Simulation summary

At the HSE06 level, Cr on Ti's site in rutile TiO2 (P42/mnm) (charge +1, spin 1/2, about C1 symmetry, nucleus: O with 1 Cr at 1.90 Å and 2 Ti at 1.92 to 2.07 Å, 1.9 Å from the atom with the most spin) shows an isotropic ¹⁷O HFCC of 3.58 MHz, an electron–nuclear dipolar coupling constant T for ¹⁷O (A∥ = A_iso + 2T) of -5.79 MHz, an oxygen-17 quadrupole coupling constant (QCC) of -3.30 MHz, an asymmetry of the EFG tensor of 0.39, a site spin magnetisation (Voronoi-cell integration) of -0.003 electrons and a spin-up minus spin-down s occupation in the atom's PAW sphere of -0.001 electrons.
According to rev-vdW-DF2, Al/Rh-terminated RhAl(110) with one Rh atom 4.3 Å below the surface replaced by Nb (remark: this method missed its lab check on pure metals) has an E_f(Nb_Rh) with respect to solid Nb and Rh of 3.23 eV.
At the LAK ΔSCF on r2SCAN geometries level, an O atom (neighbours Ga at 1.85 Å (which has 5 O), Ga at 1.89 Å (4 O), Ga at 1.90 Å (5 O); 2.39 Å from the defect) at an O vacancy (charge +2; the missing O was bonded to 4 Ga; nearest metals Ga at 2.0 Å, Ga at 2.1 Å, Ga at 2.5 Å, Ga at 2.7 Å and Ga at 3.1 Å) in Ga2O3 (amorphous) (remark: not checked against measurements; a learned potential made the glass; without the cell's charged background, about 0.2 eV higher per unit of positive charge) shows an O 1s BE shift vs. mean O BE of the defect-free film of 0.39 eV.
At the LAK on r2SCAN geometries level, a Ga atom (bonded to 4 O; 2.68 Å from the defect) at an O vacancy (charge +2; the missing O was bonded to 2 In and 1 Ga; nearest metals In at 2.3 Å, Ga at 2.7 Å, In at 2.8 Å, Ga at 3.1 Å and Ga at 3.3 Å) in a-InGaZnO (In:Ga:Zn = 1:4:1) (remark: such values missed their lab check; a learned potential made the glass) shows a quadrupole interaction constant C_Q of the ⁷¹Ga nucleus of 28.0 MHz.
According to r2SCAN on HSE06 geometries, Pd on Sn's site in rutile SnO2 (P42/mnm) (charge +1, spin 1/2, about C2v symmetry, nucleus: Sn with 6 O at 2.05 to 2.10 Å, 5.49 Å from the atom with the most spin, mean of 2 alike) (remark: the isotropic part lacks core polarization) has an isotropic component of the tin-119 hyperfine tensor of 40.6 MHz and a ¹¹⁹Sn dipolar hyperfine coupling T (A∥ = a_iso + 2T) of 1.28 MHz.
At the rev-vdW-DF2 level, the band of the O-H stretch of OH bonded to two Al (the higher in wavenumber of 2 such; 3 modes per cell) at the reacting site before the step O-H* + SiPh(OMe)3 → O-SiPh(OMe)2* + MeOH on (0001)-oriented α-Al2O3 with a hydroxylated surface (15.3 bridging OH sites/nm²) (cell area 1.4 nm²) shows an average length of the stretching bonds of 0.968 Å.
According to r2SCAN+rVV10, the MeOH adsorbate on a clean TaC(100) surface (adsorbed without dissociation, 0.78/nm²) has a net Bader charge of the adsorbate of 0.00 e and a work function change upon adsorption of -0.53 eV.
At the harmonic transition-state theory on r2SCAN+rVV10//rev-vdW-DF2 level, the reaction (CH3)3CNH2* → CH3C(CH2)(CH3)NH2* + H* on Ir(111) precovered with 7.8 NH per nm² (1.03 nm² cell) (remark: the same calculation in rev-vdW-DF2 missed its lab check on clean surfaces' barriers; the layer has a lower arrangement that the search missed; the barrier may be too high, as the path starts above the reactants' lowest state; the layer rearranges into a higher form than its reference, and a lower one may exist; may be too fast, as any rise to the separated fragments isn't counted) shows a log10 of the rate constant of the forward reaction in s⁻¹ at 200 °C of -2.1, a log10 of the rate constant of the forward reaction in s⁻¹ at 300 °C of 0.4, a log10 of the rate constant of the forward reaction in s⁻¹ at 400 °C of 2.1 and a log10 of the reactive sticking probability at 300 °C, assuming no blocking by the layer of -10.4.